| Crystal | Symmetry | Method | Remark | Formation energy from the elements [eV atom⁻¹] |
|---|---|---|---|---|
| monoclinic Ba2CdAuZn4 | Pm | r²SCAN | - | -0.28 |
| rhombohedral K2InBiI6 | R3 | PBEsol | - | -1.03 |
| Cs2Rb2KCuP2 | R-3m | MACE-MPA-0 (machine-learned potential) | - | -0.19 |
| triclinic ScSeTe | P-1 | r²SCAN | - | -1.30 |
| tetragonal Lu4FeZn3 | P4/mmm | LDA | doubtful: it includes the strain energy of another functional's geometry | -0.24 |
| NbMn2O6 | C2/m | rVV10 | - | -2.04 |
| In2Ge2O5 | P-3m1 | PBEsol | doubtful: it includes the strain energy of another functional's geometry | -1.09 |
| tetragonal Cs2ZrClBr5 | I4mm | OFR2 | - | -2.00 |
| tetragonal SnHgZn2S4 | I-42m | r²SCAN | - | -0.51 |
| monoclinic K3Ag2AuAs2 | P21/m | r²SCAN | - | -0.50 |
| Hf5In4Al | P4/mmm | r²SCAN | - | -0.28 |
| orthorhombic Fe7Ni | Pmmm | MACE-MPA-0 (machine-learned potential) | - | 0.01 |
| tetragonal Zr5Ni2Pt | P-4m2 | SevenNet-0 (machine-learned potential) | - | -0.30 |
| ZrNbIr10 | C2/m | HSE06 | - | -0.50 |
| ZnSnSe3 | R-3 | LDA | doubtful: it includes the strain energy of another functional's geometry | -0.37 |
| orthorhombic Hf4CO | Pmm2 | PBEsol | - | -1.24 |
| monoclinic Cd2Sn3O8 | C2/m | PBEsol | - | -1.55 |
| tetragonal Nb2GeAs3 | P-4m2 | PBEsol | - | -0.48 |
| LiCa5Hg5Sn | Imm2 | r²SCAN | - | -0.57 |
| UCu4Al8 | I4/mmm | PET-OMat-S (machine-learned potential) | - | -0.22 |
| trigonal Cs2Li4UO6 | P-3m1 | PBEsol | - | -2.17 |
| Sr3SnGe5P6 | Cm | LDA | doubtful: it includes the strain energy of another functional's geometry | -0.50 |
| In2Ga5PAs6 | R3m | LDA | doubtful: it includes the strain energy of another functional's geometry | -0.27 |
| monoclinic Sr2CuF8 | C2/m | GAM | doubtful: it includes the strain energy of another functional's geometry | -2.56 |
| orthorhombic TiGeO4 | Cmmm | r²SCAN | - | -2.55 |
| trigonal CdGeSe | P3m1 | HSE06 | doubtful: it includes the strain energy of another functional's geometry | 0.00 |
| trigonal SiGe2C | P3m1 | r²SCAN+rVV10 | - | 0.98 |
| cubic CsNaLaRuO6 | F-43m | SCAN+rVV10 | - | -1.90 |
| rhombohedral CdSiH6 | R-3 | r²SCAN | - | 0.19 |
| monoclinic InBiO2 | C2/c | MACE-MPA-0 (machine-learned potential) | - | -1.26 |
| hexagonal Ta2Rh2GaAl | P-6m2 | LAK | doubtful: it includes the strain energy of another functional's geometry | -0.55 |
| monoclinic MgZnO2 | Pm | LDA | doubtful: the cell isn't fully relaxed | -2.19 |